Computed values

When Y(OH)2F (space group P21/m) is calculated with HSE, the computed E_g is 6.50 eV.

We ran r²SCAN on MgZn₂O₃ (space group Immm) and found that its incompressibility is 184 GPa.

We ran r2SCAN+rVV10 on BaLaAuTeSe₂ (space group Cmcm) and found that its first-order pressure coefficient of the electronic gap is 18.1 meV/GPa, its computed hydrostatic deformation potential of the gap (dE_g/dlnV) is -0.69 eV, its computed slope of the minimum direct gap vs. ln(V/V_0) is -1.07 eV and its K is 38.1 GPa.

When ZrTeS₄ (space group C2/m) is calculated with r2SCAN+rVV10, the in-plane electron mass is 0.34 mₑ, the electron DOS effective mass is 0.75 mₑ, the effective DOS N_c (T = 300 K) is 1.6e+19 cm^-3, the energy of the next conduction band above the lowest one is 0.12 eV, the effective mass (holes) is 0.31 mₑ and the in-plane hole effective mass is 0.24 mₑ.